{"compound": "Ca4Zr3IrV8O32", "space_group": "C2, #5", "method": "r2SCAN", "heat of formation [eV atom⁻¹]": -2.82}
{"compound": "KCu2S3", "space_group": "Cmcm, #63", "method": "HSEsol", "mass per unit volume [g/cm^3]": 3.56, "energy relative to competing phases [meV/atom]": 51}
{"compound": "MgZn4Se5", "space_group": "P3m1, #156", "method": "r2SCAN+rVV10", "rigidity modulus [GPa]": 25, "tensile modulus [GPa]": 67}
{"compound": "Li4Sn3S8", "space_group": "R-3m, #166", "system": "(0001)-oriented surface", "method": "r2SCAN", "surface energy per unit area [J m-2]": 0.29}
{"compound": "Tb2Mg", "space_group": "I4/mmm, #139", "method": "r2SCAN+rVV10", "remark": "4f moments left out", "site magnetic moment (max.) [Bohr magnetons]": 0.20, "saturation magnetisation μ_0M_s [T]": 0.10, "magnitude of the spin polarization at the Fermi level [%]": 13}
{"compound": "ZrSi2O6", "space_group": "C2/c, #15", "method": "r2SCAN", "mass per unit volume [g/cm^3]": 3.38, "energy relative to competing phases [meV/atom]": 84, "cohesion energy [eV atom⁻¹]": 6.77}
{"compound": "CaMg3Cd8Te12", "space_group": "P1, #1", "method": "HSEsol", "calculated energy gap [eV]": 2.07}
{"compound": "La2Pd2Ge", "space_group": "C2/c, #15", "method": "r2SCAN", "magnetic moment per atom [Bohr magnetons per atom]": 0.00}
{"compound": "Mg2Cu", "space_group": "Fddd, #70", "system": "(001)-oriented surface, sites: 1", "method": "RPA, on RPBE's structures", "ΔE_H* (RPA) [eV]": -0.29, "ΔE_ads of CO at the RPA level [eV]": -0.37, "adsorption energy difference (H minus CO) in the random phase approximation [eV]": 0.08}
{"compound": "Sn15VTe16", "space_group": "Im-3m, #229", "system": "(100)-oriented surface", "method": "r2SCAN+rVV10", "surface energy per unit area [J m-2]": 0.36}
{"compound": "Mn3Al2B2", "space_group": "Cmmm, #65", "method": "r2SCAN", "rigidity modulus [GPa]": 99, "tensile modulus [GPa]": 232}
{"compound": "Ba8Sr7CaTi16O48", "space_group": "I4mm, #107", "method": "r2SCANh", "heat of formation [eV atom⁻¹]": -3.44}
{"compound": "BaZn2O3", "space_group": "Cmc21, #36", "system": "(010)-oriented surface", "method": "r2SCAN", "VBM depth below vacuum [eV]": 4.75}
{"compound": "MgHf3N", "space_group": "Cmcm, #63", "method": "r2SCAN", "mass per unit volume [g/cm^3]": 10.73, "energy relative to competing phases [meV/atom]": 99, "cohesion energy [eV atom⁻¹]": 5.86, "electronic DOS g(EF) [per eV per atom]": 0.52}
{"compound": "Ca2Pt4Al3", "space_group": "Cmce, #64", "system": "(021)-oriented surface", "method": "r2SCAN", "E_vac − EF [eV]": 3.47}
{"compound": "SiTeS", "space_group": "C2/m, #12", "method": "r2SCAN+rVV10", "heat of formation [eV atom⁻¹]": -0.38}